First-principles data

[r2SCAN+rVV10] MgMnTa2Se6 in P1 (remark: the magnetic order is undecided): largest atom-resolved magnetic moment = 4.38 μ_B, μ_0M_s = 0.10 T, magnitude of the spin polarization at the Fermi level = 4 %, FM stabilisation energy against the most favourable competing order = -12 meV per magnetic atom
[r²SCAN] Bi8IrO15 in Cm: largest atom-resolved magnetic moment = 0.78 μ_B, μ_0M_s = 0.00 T, magnitude of the spin polarization at the Fermi level = 0.00 %, FM stabilisation energy against the most favourable competing order = -13.5 meV per magnetic atom
[r²SCAN] K3AsSe2S2 in Pnma, (010) surface: ionization potential (IP) = 4.43 eV
[r²SCAN] CuTiTaO5 in C2/m: ΔH_f = -2.65 eV per atom
[PBEsol] Pt2PdGa in I4/mmm: ΔH_f = -0.41 eV per atom
[r2SCAN+rVV10] AgAu5Se3 in C2/m: mass density = 11.14 g/cm³, ΔE vs. competing phases = 32 meV atom⁻¹, cohesive energy E_c = 3.42 eV per atom, density of states at the Fermi level = 0.12 per eV per atom
[r2SCAN+U] Ca3Mo2O7 in Cc: bulk modulus = 155 GPa
[r2SCAN+rVV10] Bi3GaTe6 in P-3m1: mean atomic volume = 31.8 Å^3/atom
[r2SCAN+U] NiSc3O6 in P1: mass density = 4.26 g/cm³, ΔE vs. competing phases = 48 meV atom⁻¹
[PBEsol+DMFT at 600 K, paramagnetic] MnVO3 in P-1, double counting: following, bands: pbesol, kelvin: 600: gap in the paramagnetic DMFT spectral function = 0.6 eV, largest long-lived local moment along one axis in paramagnetic DMFT = 4.79 μ_B, largest equal-time local moment along one axis in DMFT = 4.81 μ_B
[r2SCAN+U] CoCrZrO5 in P21/c: largest atom-resolved magnetic moment = 2.39 μ_B, FM stabilisation energy against the most favourable competing order = -40 meV per magnetic atom
[r2SCAN+U] SrLaFeTcO6 in P4/mmm: mass density = 6.40 g/cm³, ΔE vs. competing phases = 33 meV atom⁻¹
[HSE06] MgHfS2 in P63/mmc: calculated minimum direct band gap = 1.48 eV
[OFR2] L10 FePd: mass density = 10.09 g/cm³, density of states at the Fermi level = 0.61 per eV per atom
[r2SCAN+U] Mn3MoO6 in R3: mass density = 5.21 g/cm³, ΔE vs. competing phases = 48 meV atom⁻¹
[r²SCAN] MgMn4Ge3 in P4/nmm: mean atomic volume = 16.5 Å^3/atom
[r2SCAN+U] Li2Ni5MnO8 in Cmcm: mass density = 5.70 g/cm³, ΔE vs. competing phases = 37 meV atom⁻¹
[r2SCAN+rVV10] Fr5Sr3PtBi3 in Pmn21, (021) surface plane (remark: may be polar): specific surface energy = 0.35 J m-2
[r2SCAN+rVV10] NaMgAlIrO6 in C2: bulk modulus = 68 GPa
[r²SCAN] Ga2V5S8 in P-1, non-spin-polarized: ΔH_f = -0.90 eV per atom
[r2SCAN+rVV10] V2MoSe6 in P63/mmc: ΔE vs. competing phases = 4 meV atom⁻¹, cohesive energy E_c = 4.38 eV per atom
[r2SCAN+U] ZnCrF4 in P-1 (remark: the magnetic order is undecided): net magnetic moment μ = 0.67 μ_B/atom
[r2SCAN+rVV10] ScAlNb2Te6 in Pnma: mean atomic volume = 28.0 Å^3/atom
[r2SCAN+U+rVV10] MnNbP2O6 in P-6c2: mass density = 4.34 g/cm³, ΔE vs. competing phases = 331 meV atom⁻¹
[r²SCAN] Sr2NiRh2 in P-3m1 (remark: the magnetic order is undecided): largest atom-resolved magnetic moment = 0.56 μ_B, μ_0M_s = 0.00 T, magnitude of the spin polarization at the Fermi level = 0.00 %, FM stabilisation energy against the most favourable competing order = -1 meV per magnetic atom
[G0W0@r2SCAN (with r2SCAN's spin-orbit coupling added)] ReSeS in P-1: calculated lowest direct G₀W₀ quasiparticle gap including SOC = 1.58 eV, calculated ΔE_g (direct minus fundamental, SOC-corrected G0W0) = 0.00 eV
[r²SCAN] Ti5W3In2 in P4/m: mass density = 9.91 g/cm³, ΔE vs. competing phases = 48 meV atom⁻¹, cohesive energy E_c = 5.35 eV per atom, density of states at the Fermi level = 0.64 per eV per atom
[r2SCAN+U] Ni5O6 in C2/m: mass density = 6.12 g/cm³, ΔE vs. competing phases = 55 meV atom⁻¹
[r²SCAN] FeNi2Ge3 in Pnma: mass density = 8.04 g/cm³, cohesive energy E_c = 4.41 eV per atom, density of states at the Fermi level = 0.37 per eV per atom
[r²SCAN] Li4CoFeS4 in Cm: largest atom-resolved magnetic moment = 3.27 μ_B, μ_0M_s = 0.00 T, FM stabilisation energy against the most favourable competing order = -104.4 meV per magnetic atom
[r2SCAN+U] LaMnAlO4 in P4/nmm: net magnetic moment μ = 0.00 μ_B/atom
[LDA+U, by the generalised Bloch theorem] orthorhombic Mn3V2O8: spin-spiral energy gain over the lowest collinear state from the generalized Bloch theorem = 0.0 meV per magnetic atom